r²SCAN ΔSCF on r²SCAN+rVV10 geometries run on amorphous SiO2 with 4.1 Si-CH3 per nm², C atom (in a molecule with no bond to the surface; bonded to 3 H and C; one of 4 alike) of intact adsorbed Si(OEt)4, coverage 0.69 per nm² (remark: not checked against measurements; one small patch, and a learned potential made the glass) finished: core-level C 1s binding-energy shift (relative to C bonded to 3 H and C in gaseous Si(OEt)4) = -1.12 eV, initial-state part of the C 1s shift (relative to C bonded to 3 H and C in gaseous Si(OEt)4) = -0.24 eV, final-state (screening) part of the C 1s shift (relative to C bonded to 3 H and C in gaseous Si(OEt)4) = -0.88 eV